DFT results

vdW-DF-C09 gives iridium platinum silicide (IrPt₂Si₄) in C2/m a N(E) within ~0.2 eV of EF of 0.242 states/eV per atom. HSE predicts that nickel silver selenide (Ni₅AgSe) in P4/mmm has a volume per atom of 12.6 Å³/atom. rev-vdW-DF2 predicts that ZrSn2PtS8 in P3m1 (+2% uniaxial strain along [1-100]) has a directional harmonic mean hole mass ⟨1/mh*⟩⁻¹ of 1.623 m_e, a strain energy of 3.270 meV atom⁻¹ and a uniaxial normal stress (compression negative) of 2.472 GPa. HISS predicts that LaFeO3 in Imma (remark: doubtful) has a computed Eg of 2.79 eV. mBEEF gives Sn3SeTe2 in I4/mmm (at 3 GPa) a volume per atom of 28.5 Å³/atom. rVV10 predicts that RuOCl₂ in Immm (under 4 GPa pressure) has a computed Eg of 0.00 eV. optB88-vdW gives Tl2LiTiCl6 in P-3m1 a magnetic moment per atom of 0.10 μB/atom. GGA-PBEsol gives strontium thioindate in I422 a directional harmonic mean hole mass ⟨1/mh*⟩⁻¹ of 0.850 m_e, a G_Hill of 19.82 GPa, an E_VRH of 50.07 GPa, a C11 of 56.09 GPa and a C12 of 19.96 GPa. GGA-PBEsol gives titanium germanide (Ti₂Ge) in I4/mcm a volume per atom of 15.8 Å³/atom. r2SCAN+D3(BJ) predicts that C12H8Br2AgN4 in P-1 has a volume per atom of 12.3 Å³/atom. r²SCAN predicts that erbium silver telluride (ErAgTe₂) in P4̄2₁m (under 2 GPa pressure) has a maximum local spin moment of 2.903 μ_B. SOGGA gives Ag₄SiGeS₆ in Cm (under 8 GPa pressure) a volume per atom of 17.8 Å³/atom. SevenNet-0 (machine-learned potential) predicts that SrMnPb in P4/nmm (remark: not the ground state) has a C44 of 15.60 GPa, a Poisson's ratio (Voigt–Reuss–Hill average) of 0.284, a vL (polycrystal) of 2.676 km/s, a shear sound speed (polycrystalline) of 1.470 km/s and a Debye temperature derived from elastic moduli of 158.0 K. r²SCAN predicts that Pt₃S₃TeSe₂ in Cm (biaxial ε∥ = +0.8%, (001) plane) has a N(E) within ~0.2 eV of EF of 0.129 states/eV per atom. AM05 predicts that gold diantimonide in Fm3̄m (in the unit cell of AuAl₂) has a N(E) within ~0.2 eV of EF of 0.468 states/eV per atom and a Fermi velocity averaged over the Fermi surface of 9.642 10⁵ m/s. PET-OMAD-S (machine-learned potential) gives Mg₂Cd₂TeSe₃ in Fmm2 an energy per atom referenced to the C2 atomic arrangement of 0.324 meV atom⁻¹.